TiN (space group Fm-3m, no. 225), Ni dopant at an Ti lattice site, cation-plane coherent TB on (111), by RPBE on r²SCAN geometries (remark: not checked against measurements; the reference site may not be converged; a lower structure may be missing) => ΔE_seg (site adjacent to the fault plane, nearest position, negative = segregation favored) 0.109 eV
wurtzite ZnO (space group P63mc, no. 186), point defect V(Zn), net magnetization 1 μB (q = -1), 0 μB (q = -2) by DD-r²SCAN + one-dimensional multiphonon theory with HSE06 coupling (remark: the carrier changes its orbital on the way; such values missed their lab check badly, and real capture can be far faster) => electron trapping cross-section at 300 K, direct multiphonon mechanism, trap charge -1 before capture 1.5e-19 cm²
brookite TiO2 with 1 Sn for Ti in 8 formula units, stress-free by HSE06 on r²SCAN+rVV10 geometries (remark: the same calculation in r2SCAN+rVV10 missed its lab check; these methods wrongly put other TiO2 phases below rutile; the brookite cell's phonons weren't tested) => relative phase energy E − E(rutile) -19.4 meV per formula unit
gas-phase reaction MoH2(EtCp)2 → MoH(EtCp)2 + H by r²SCAN-D4//PBE0-D3(BJ) (remark: not checked against measurements) => Δ_rH(298 K) 275.5 kJ/mol
amorphous InGaZnO4, Zn atom (with a share of the trapped electrons; neighbours O at 1.98, 1.99 and 2.17 Å; nearest metal In at 2.57 Å; 1.68 Å from the defect) at an O vacancy (charge 0; the missing O was bonded to 3 In and 1 Zn; nearest metals In at 1.7 Å, Zn at 1.7 Å, In at 2.3 Å, In at 2.6 Å and Ga at 3.6 Å) by LAK on r²SCAN geometries (remark: such values missed their lab check; a learned potential made the glass) => ⁶⁷Zn NMR quadrupolar coupling parameter C_Q 23.5 MHz, η (EFG) 0.18
interstitial hydrogen near the interface between amorphous HfO2 and the underlying amorphous SiO2, within amorphous SiO2, 0.8 Å off interface 1, attached to 1 O in charge state q = +1, to 1 Hf in charge state q = -1 by HSE06 (remark: one site in one model; a metastable level; the H stays a proton, with its electrons on the stack's own atoms; not converged with the cell's size; this method missed its lab check; includes rebonding) => vertical CTL (0 → +1) referenced to the VBM of a-HfO2 3.11 eV, relaxation energy after the vertical transition from charge 0 to +1 1.80 eV, ΔQ (+1/0) 11.5 amu^½ Å
gaseous SiF(OEt)⁻, doublet, anion of: ethoxofluorosilicon by ωB97X-D3(BJ) (remark: the ion is at best metastable) => interatomic distance d(Si-F) 1.702 angstrom, interatomic distance d(Si-O) 1.725 angstrom, F–Si–O angle 99 °
amorphous In-Zn oxide (In:Zn = 1:5), Zn atom (bonded to 4 O at 1.92 to 2.10 Å), defect-free, quenched sample 1 by r2SCAN (remark: such values missed their lab check; a learned potential made the glass) => ⁶⁷Zn NMR quadrupolar coupling parameter C_Q 18.7 MHz, η (EFG) 0.41